Relaxed structures from a DFT study of the reaction Si2H6* → SiH3SiH2* + H* on Si-terminated MnP-type RhSi(011) (axes b < a < c) precovered with 4.4 CH2CHCH2 per nm²

They can include metastable forms and reference structures, such as a clean host or a free molecule. Learned potentials proposed many of the starting structures, and made any amorphous part.

A slab (C21H35Rh48Si48), relaxed in rev-vdW-DF2 with the first 48 atoms held:
152
Lattice="13.2151 0 0 -5.5688 11.9845 0 0 0 25" pbc="T T F"
Si 12.645 1.027 6
Si 5.431 1.414 6
Si 7.949 4.023 6
Si 0.735 4.41 6
Si 3.253 7.019 6
Si 9.255 7.406 6
Si -1.443 10.016 6
Si 4.559 10.403 6
Rh 10.353 0.718 6.726
Rh 1.421 2.201 6.726
Rh 5.657 3.714 6.726
Rh 9.94 5.197 6.726
Rh 0.961 6.71 6.726
Rh 5.244 8.194 6.726
Rh -3.735 9.707 6.726
Rh 0.548 11.19 6.726
Rh 3.475 0.243 6.992
Rh 7.711 1.756 6.992
Rh -1.221 3.239 6.992
Rh 3.015 4.752 6.992
Rh 7.298 6.235 6.992
Rh -1.681 7.748 6.992
Rh 2.602 9.231 6.992
Rh 6.838 10.744 6.992
Si 3.701 2.543 7.718
Si 9.702 2.93 7.718
Si -0.995 5.539 7.718
Si 5.006 5.926 7.718
Si 7.524 8.535 7.718
Si 0.31 8.922 7.718
Si 2.828 11.531 7.718
Si -4.386 11.918 7.718
Si 0.161 2.173 8.795
Si 6.162 2.559 8.795
Si 8.68 5.169 8.795
Si 1.466 5.556 8.795
Si 3.984 8.165 8.795
Si -3.23 8.552 8.795
Si -0.712 11.161 8.795
Si 5.289 11.548 8.795
Rh 6.848 0.35 9.521
Rh 11.084 1.863 9.521
Rh 2.152 3.346 9.521
Rh 6.388 4.859 9.521
Rh -2.544 6.343 9.521
Rh 1.692 7.856 9.521
Rh 5.975 9.339 9.521
Rh -3.004 10.852 9.521
Rh 4.24 1.397 9.717
Rh 8.433 2.923 9.732
Rh -0.449 4.402 9.716
Rh 3.734 5.927 9.701
Rh 8.073 7.398 9.711
Rh 3.372 10.389 9.725
Rh 7.564 11.917 9.711
Rh -0.964 8.91 9.805
Si 10.489 4.07 10.427
Si 5.791 7.064 10.446
Si 9.124 0.711 10.519
Si 1.956 1.073 10.481
Si 4.415 3.717 10.47
Si -0.312 6.723 10.539
Si 8.259 9.711 10.482
Si 1.086 10.063 10.496
Si 5.654 0.408 11.701
Si 11.653 0.791 11.7
Si 0.97 3.413 11.727
Si 6.929 3.854 11.708
Si 9.525 6.453 11.684
Si 2.237 6.809 11.672
Si 4.794 9.416 11.67
Si -2.433 9.83 11.743
Rh 3.324 0.185 12.221
Rh -1.381 3.126 12.187
Rh 3.017 4.591 12.18
Rh 7.156 6.195 12.193
Rh 2.469 9.171 12.218
Rh 6.862 10.571 12.185
Rh 7.67 1.62 12.26
Rh 9.216 4.152 12.334
Rh 4.499 7.114 12.347
Rh 0.7 1.134 12.417
Rh 4.995 2.619 12.419
Rh 0.278 5.594 12.439
Rh 8.8 8.625 12.462
Rh -0.135 10.123 12.472
Rh 4.138 11.584 12.499
Rh -1.707 7.653 12.554
Si 9.929 1.978 13.224
Si 6.466 8.309 13.232
Si 2.721 2.348 13.289
Si 5.214 4.959 13.266
Si -1.978 5.185 13.253
Si 0.672 7.893 13.332
Si -4.186 10.944 13.329
Si 1.838 11.327 13.275
C 7.653 1.676 14.49
H 9.409 7.343 14.491
H 6.9 2.449 14.688
C -2.739 7.141 14.661
C -1.853 8.216 14.738
H -2.241 9.231 14.717
C 7.202 0.293 14.93
C 9.05 2.122 14.917
H 2.331 7.008 14.856
C -2.379 5.745 15.039
C 5.027 11 15.031
H 6.024 11.443 14.985
C 1.32 7.396 15.092
C 5.884 8.625 15.07
C 4.835 9.658 15.118
H 6.127 0.297 15.175
C 2.509 2.592 15.198
H 9.037 3.189 15.19
C 5.354 4.98 15.188
H 3.8 9.303 15.187
H 4.196 11.673 15.215
H -0.942 8.081 15.318
C -3.897 11.132 15.252
H 1.43 0.214 15.389
H 1.484 2.25 15.434
H 2.532 3.672 15.425
H 7.212 6.168 15.374
H 0.763 6.491 15.411
H -2.807 11.045 15.388
H 10.01 5.193 15.502
H 4.626 5.767 15.474
H 5.524 7.675 15.484
H 3.824 0.864 15.621
H 4.967 4.031 15.584
H 6.8 8.921 15.599
H 0.214 9.962 15.571
H -1.482 5.704 15.677
H 9.463 1.559 15.77
C 6.699 5.277 15.758
H 2.183 11.874 15.795
C 3.527 1.846 16.006
C 1.413 8.344 16.251
C -4.629 10.343 16.274
C 0.822 9.535 16.373
H 7.529 10.599 16.398
C 7.315 4.537 16.688
H -3.053 9.133 17.04
C 4.106 2.28 17.131
H 6.857 3.633 17.096
H 8.295 4.817 17.081
H 2.021 7.984 17.093
C -4.109 9.408 17.08
H 0.938 10.136 17.277
H 3.859 3.249 17.571
H 4.844 1.671 17.657
H 8.491 8.896 17.822
